Calculations on an O atom (neighbours Ga at 1.82 Å (which has 4 O), Ga at 1.83 Å (4 O), Zn at 2.01 Å (5 O)) in a-Ga-Zn-O (cation ratio Ga:Zn = 2:1) (pristine structure from quench run 7, 1 eV line broadening, absolute energy scale set by the measured peak of ZnO) with r2SCAN with half a core hole (remark: not checked against measurements; a learned potential made the glass) yield a peak absorption cross section at the oxygen K edge (1st peak out of 4) of 1.08 Mb, an O K-edge XAS peak cross-section (peak 2 of 4) of 0.95 Mb, an O K-edge XANES peak cross-section (peak 3 of 4) of 0.92 Mb and an absolute height of the 4th of 4 oxygen K-edge XAS peaks of 0.51 Mb.